## amorphous Si2N2O with 1.7 NH2, 3.4 OH and 3.4 NH per nm², reaction O-H* + PH2(tBu) → O-PH(tBu)* + H2 (PH2(tBu) = (tert-butyl)phosphine), 1.18 nm² cell
r2SCAN+rVV10 results
remark: its edge-sharing tetrahedra may be unusually reactive; one patch of a glass that a learned potential made; the slab has a lower form
length of the new P-O bond in the product: 1.63 Å

## dried amorphous SiO₂ surface exposing strained Si sites (free OH density 1.4 nm⁻²), reaction PCl3 → PCl2* + Cl* (opening one of the surface's Si-O bonds), 1.45 nm² supercell
r2SCAN+rVV10 results
remark: one patch of a glass that a learned potential made; the slab has a lower form
length of the new P-O bond in the product: 1.56 Å
length of the new Cl-Si bond in the product: 2.11 Å

## amorphous Al2O3 with 7.2 OH per nm², reaction PH2(tBu) → PH(tBu)* + H* (PH2(tBu) = (tert-butyl)phosphine), 1.11 nm² cell
r2SCAN+rVV10 results
remark: one patch of a glass that a learned potential made; the slab has a lower form
length of the new P-O bond in the product: 1.76 Å
length of the new H-Al bond in the product: 1.58 Å